When Cs2InScS4 (space group P-3m1) (on the lattice of Rb2InScS4) is calculated with DFT (PBEsol), the static relative permittivity is 13.0. We ran r2SCAN meta-GGA on Mg2Zn2S3Se (space group P3m1) and found that its static relative permittivity is 7.7. We ran r2SCAN meta-GGA on KScS2 (space group No. 164) and found that its static relative permittivity is 13.2. We ran r²SCAN+D3(BJ)-ATM on YAl3O6 (space group No. 148) and found that its static relative permittivity is 12.8. When NaAl2S3I (space group No. 8) (under biaxial strain of -2.25% in the (001) plane) is calculated with DFT (PBEsol), the static relative permittivity is 6.9. When La4Y2O9 (space group No. 164) is calculated with DFT (PBEsol), the static relative permittivity is 23.8. We ran DFT (PBEsol) on Ca4PSbBr2 (space group P2/m) (remark: doubtful) and found that its static relative permittivity is 17.4. We ran DFT (PBEsol) on Th4N4Br3Cl (space group I4mm) and found that its static relative permittivity is 21.8. We ran DFT (PBEsol) on CsScCdF6 (space group P312) and found that its static relative permittivity is 6.3. We ran DFT (PBEsol) on RhAsSe (space group No. 198) (under 20 GPa pressure) and found that its static relative permittivity is 23.7. When ScLiSe2 (space group R3m) is calculated with DFT (PBEsol), the static relative permittivity is 16.0. When Cs2PdF6 (space group No. 164) is calculated with DFT (PBEsol), the static relative permittivity is 7.0.